Calculated properties

1. low-cristobalite SiO2(101) carrying 4.9 single silanol (≡Si–OH) sites per nm², etch step (*CH2)2(*O)SiF + HCl(g) → (*CH2)2SiClF + *OH (HCl breaking the Si-O back bond; CH2 in place of two of the site's O neighbours), 1.63 nm² surface cell: HSE06-D3(BJ)//r2SCAN+rVV10 theoretical pre-reaction bandgap of the thin slab with surface states 7.10 eV, vacuum-referenced highest occupied eigenvalue of the slab prior to the step -8.38 eV, vacuum-referenced lowest unoccupied eigenvalue of the slab prior to the step -1.28 eV, theoretical gap between the highest occupied and lowest unoccupied levels of the thin slab with adsorbed products, including surface states 7.39 eV
2. hydroxyl-covered monoclinic HfO2(-111) with OH densities of 2.3 nm⁻² (terminal) and 2.3 nm⁻² (bridging), C atom (in C9H17HfN2O3; bonded to H, 2 C and Hf; C-C 1.38 to 1.42 Å, C-Hf 2.52 Å) of the adsorbed product of the step O-Hf(C5H5)(NMe2)2* + O3 → O-Hf(NMe2)2(C5H5O3)* (earlier: HfCp(NMe2)3 binds at O-H and loses NMe2 as HNMe2), areal coverage of 0.76 per square nanometer: r2SCAN ΔSCF on r2SCAN+rVV10 geometries (remark: not checked against measurements; the product may have lower forms) C 1s binding energy shift relative to C bonded to H, 2 C and Hf in gas-phase HfCp(NMe2)3 0.14 eV, initial-state part of the C 1s shift (relative to C bonded to H, 2 C and Hf in gaseous HfCp(NMe2)3) 0.98 eV, final-state (screening) part of the C 1s shift (relative to C bonded to H, 2 C and Hf in gaseous HfCp(NMe2)3) -0.84 eV
3. low-density amorphous InGaZnO4 (5.24 g/cm³), O atom (bonded to 2 In and 1 Ga; 2.89 Å from the defect) at an O vacancy holding one H (charge +1; as H on metal; the missing O was bonded to 2 In and 1 Ga; nearest metals In at 2.0 Å, Ga at 2.0 Å, In at 2.1 Å, Ga at 3.0 Å and In at 3.5 Å): LAK on r2SCAN geometries (remark: such values missed their lab check; a learned potential made the glass) ¹⁷O NMR quadrupolar coupling parameter C_Q 4.49 MHz
4. ferroelectric t-BaTiO3(001) (space group P4mm) between O-terminated RuO2(110) electrodes in short circuit, 11 cation planes thick, ending in BaO, rutile RuO2 strained to fit the film, single domain, planes counted from the interface that the polarization points away from: r2SCAN+rVV10 (remark: not checked against measurements; an interface reacted) g(E_F) for cation layer 7 1.5e-06 per eV per cation, g(E_F) for cation layer 8 0.00014 per eV per cation, g(E_F) for cation layer 9 0.00010 per eV per cation, g(E_F) for cation layer 10 0.0030 per eV per cation, g(E_F) for cation layer 11 0.014 per eV per cation
5. gaseous MoCl2(OH)⁻, quintet, anion of: dichloro(hydroxo)molybdenum: ωB97X-D3(BJ) zero-point vibrational energy (ZPVE) 0.404 eV, lowest harmonic wavenumber ν̃_min 63 cm^-1, largest harmonic wavenumber 3846 cm^-1
6. rutile GeO2, Zn atom occupying a Ge lattice site, lowest formation energy configuration for each q: r2SCAN (remark: the supercell may bias an open shell's anisotropy; not checked against measurements) biaxial strain coefficient of the formation energy ((001) plane, tensile strain positive) in charge state -1, Fermi energy at the valence-band maximum -130 meV/%, ∂E_form/∂ε for [100] uniaxial loading with free lateral relaxation, tensile strain positive, charge -1, Fermi energy at the VBM -34 meV/%
7. the reaction MoCp(CO)(NO)* → MoCp(NO)* + CO* on Mo(321): harmonic transition-state theory on rev-vdW-DF2 (remark: this method missed its lab check on barriers; the barrier may be far too high, as the path may not begin at the reactant's lowest pose; only an estimate, as no saddle converged) log₁₀ of the forward rate constant k_f (s⁻¹) at 200 °C 7.0, log₁₀ of the forward rate constant k_f (s⁻¹) at 300 °C 7.9, log₁₀ of the forward rate constant k_f (s⁻¹) at 400 °C 8.6, log10 of the reverse rate constant in s⁻¹ at 300 °C, per site at unit coverages 7.1
8. shandite-type Ni3Sn2S2 [R-3m], r2SCAN structure: r2SCAN + SOC + Boltzmann transport with a constant mean free path (remark: the same calculation in r2SCAN missed its lab check) apparent Hall density at T = 295 K based on the magnitude of the average R_H 3.19 ×10²² cm⁻³, ratio of Hall mobility to mean free path (in nm) at 295 K 0.987 cm2/V·s
9. the gas-phase dissociation AsOBr2 → AsBr2 + O: CCSD(T)//ωB97X-D3(BJ) (remark: not checked against measurements) BDE at 0 K 3.37 eV
10. (111) surface of silicon with every outermost atom terminated by a single hydrogen atom, etch step (*Si)GeBr3 + H2O(g) → *SiH + GeBr3(OH)(g) (H2O breaking the last Ge-Si back bond), 1.15 nm² surface cell: HSE06-D3(BJ)//r2SCAN+rVV10 (remark: not checked against measurements) adsorption energy ΔE_ads of the unreacted species (more negative = more strongly bound) -0.24 eV, overall reaction energy (isolated reactants to isolated products) 0.93 eV, adsorbed product complex energy with respect to the isolated reactants 0.43 eV, desorption energy of the gas-phase product 0.50 eV
11. 4H-SiC [P63mc], B on Si's site next to interstitial O, 4H polytype, charge 0, spin 1/2, on the hexagonal site of Si, about C1 symmetry, nucleus: Si with 4 C at 1.87 to 1.89 Å, 4.52 Å from the atom with the most spin: HSE06 (remark: the isotropic part lacks core polarization) ²⁹Si A-tensor principal component of least magnitude -8.60 MHz, ²⁹Si principal hyperfine coupling constant (intermediate in magnitude) -8.87 MHz, ²⁹Si A-tensor eigenvalue of greatest magnitude -13.5 MHz
12. clean Ru(0001), tris(dimethylamino)silane adsorbed on a full inhibitor layer of aniline (bound by aniline → C6H6N* + ½ H2; 1.9 per nm²), 1.57 nm² supercell: r2SCAN+rVV10 shortest N–H distance between the molecule and an inhibitor (N in the molecule, H in the inhibitor) 2.31 angstrom, precursor Si height above the top non-hydrogen atom of the undisturbed layer 1.7 angstrom, Bader net charge of the adsorbate -0.01 e